Q: What does HSE06 give for CuFr4Br3 (Cmmm)?
A: The lowest Γ-point phonon frequency excluding acoustic modes (imaginary reported as negative) is 19.94 cm-1.

Task: estimate the PET-OMAD-S+D3(BJ) (machine-learned potential) result for Cd3STe2 (Imm2).
Answer: mean atomic volume 29.7 Å3/atom

Q: What does r2SCAN+rVV10 give for 1T-VSe2?
A: The density of electronic states g(E) within roughly 0.4 eV on either side of the Fermi level is 0.585 states/eV per atom, the near-E_F spin polarization is 78.73 %, the highest zone-center phonon frequency of the computed cell is 314.0 cm-1 and the largest local magnetic moment (spin contribution) is 1.299 μ_B.

Q: What does AM05 give for NiIrBaAs2 (I-4m2)?
A: The density of electronic states g(E) within roughly 0.2 eV on either side of the Fermi level is 0.900 states/eV per atom.

Q: What does LDA give for MgCaS2 (R-3m)?
A: The calculated E_gap is 2.50 eV.

Task: estimate the PBE0-1/3 result for ordered InP0.4Sb0.6 (R3m).
Answer: calculated minimum direct energy gap 0.901 eV

Task: estimate the LDA result for PbSn2Si (P-6m2).
Answer: mean atomic volume 30.1 Å3/atom

Task: estimate the HSEsol result for CdAlSiN3 (P21) (-1.5% biaxial strain in the (100) plane).
Answer: lowest Γ-point phonon frequency excluding acoustic modes (imaginary reported as negative) 119.6 cm-1

Task: estimate the r2SCAN+D3(BJ) result for Zr3S3Se2Te (P3m1).
Answer: a-axis lattice constant 3.752 Å, c 18.39 Å, crystal density 4.853 g/cm³, mean nearest-neighbor separation 2.641 Å, minimum distance from Se to its nearest neighbors 2.653 Å and longest Se bond length in the first coordination shell 2.700 Å

Task: estimate the HSE06 result for GaAuNi2 (P4/mmm).
Answer: θ_D^el 350.4 K

Task: estimate the r2SCAN result for Al6Si5 (R-3c) (-2.4% biaxial strain parallel to (0001), zero out-of-plane strain).
Answer: lowest Γ-point phonon frequency excluding acoustic modes (imaginary reported as negative) 63.87 cm-1

When unstrained SrCuO2 (phase not stated) is measured, the optical gap is 1.8 eV.
Task: estimate the HISS result for infinite-layer SrCuO2 (P4/mmm) (+3.6% uniaxial strain along [110], other dimensions held).
Answer: calculated E_gap 0.00 eV

Task: estimate the PBEsol result for TiCa2GeO6 (Fm-3m).
Answer: polycrystalline Poisson's ratio ν (Hill average) 0.250, longitudinal acoustic velocity (polycrystalline average) 8.757 km/s, polycrystalline transverse sound velocity 5.058 km/s and θ_D^el 754.8 K

Task: estimate the PBEsol result for Mg2Cs2AsSb (P4mm).
Answer: formation energy -0.63 eV per atom

Task: estimate the MACE-MPA-0 (machine-learned potential) result for AuAgSr2AsPO8 (Amm2).
Answer: polycrystalline transverse sound velocity 2.267 km/s and θ_D^el 305.4 K

Task: estimate the HSE06 result for ZnNi5Se (P4/mmm).
Answer: lowest Γ-point phonon frequency excluding acoustic modes (imaginary reported as negative) 134.4 cm-1

Task: estimate the HSE12 result for Zn2AuMg (I4/mmm).
Answer: density of electronic states g(E) within roughly 0.2 eV on either side of the Fermi level 0.161 states/eV per atom and ⟨v_F⟩ 13.30 10⁵ m/s

Q: What does PBEsol give for InY3N (Pm-3m)?
A: The crystal density is 6.093 g/cm³, the mean nearest-neighbor separation is 2.577 Å, the a-axis lattice constant is 4.759 Å and the mean nearest-neighbour (NN) distance of yttrium for a coordination number of 2 is 2.380 Å.

Q: What does r2SCAN+D4 give for KRbAsOF5 (Imm2)?
A: The electron effective mass m* is 0.80 m0.

Task: estimate the PET-OMAD-S (machine-learned potential) result for InMg3N (Pm-3m).
Answer: bulk elastic modulus 68 GPa

Q: What does r2SCAN give for Ga3AlN2As2 (Cm)?
A: The density of electronic states g(E) within roughly 0.2 eV on either side of the Fermi level is 0.038 states/eV per atom.

Q: What does r2SCAN give for In8Bi3P5 (I-4m2)?
A: The crystal density is 5.861 g/cm³, the mean nearest-neighbor separation is 2.645 Å, the a-axis lattice constant is 8.778 Å, the c is 12.51 Å, the mean nearest-neighbour (NN) distance of phosphorus for a coordination number of 4 is 2.620 Å and the mean nearest-neighbour (NN) distance of bismuth for a coordination number of 4 is 2.831 Å.

Q: What does HSE06 give for YLi3As2 (P-3m1)?
A: The calculated minimum direct energy gap is 1.780 eV, the hole effective mass (harmonic mean over directions) is 0.270 m0, the Hill shear modulus is 49.62 GPa, the isotropic Young's modulus in the Voigt–Reuss–Hill (VRH) scheme is 116.2 GPa, the C11 is 133.5 GPa and the C12 is 25.68 GPa.

Task: estimate the HSE06 result for CuRuWNb (Pmm2).
Answer: calculated E_gap 0.00 eV

In experiments on Bi2S3 (orthorhombic, Pnma), the electronic permittivity is 10.9.
Q: What does PBEsol give for Bi2S3 (P-421c) (remark: doubtful)?
A: The relative permittivity ε_r (electronic contribution, averaged over directions) is 12.65 and the n_∞ (orientational average) is 3.557.

Q: What does HISS give for VCrIr3Mn3 (P-6m2) (-2% uniaxial strain along [11-20])?
A: The calculated E_gap is 0.00 eV.

Q: What does HSEsol give for Ni2NbSi2 (I4/mmm)?
A: The calculated E_gap is 0.00 eV.

Q: What does TPSS give for Cu2WV (Cmmm)?
A: The mean atomic volume is 13.0 Å3/atom.

Task: estimate the TM result for TaCa2O4 (I4/mmm) (at a pressure of 2 GPa).
Answer: calculated E_gap 0.00 eV

Q: What does PBEsol+D3(BJ)-ATM give for InScS2 (P63/mmc) (ε_biax = -4.5% in the (0001) plane)?
A: The strain-induced change in total energy is 34.01 meV per atom and the direction-averaged in-plane stress σ_ip (positive for tension) is -6.376 GPa.

Task: estimate the HSE06 result for Zn3AsBr3 (Pm).
Answer: calculated minimum direct energy gap 2.143 eV

Q: What does mBJ give for LaCaNO (R3m)?
A: The calculated minimum direct energy gap is 2.917 eV.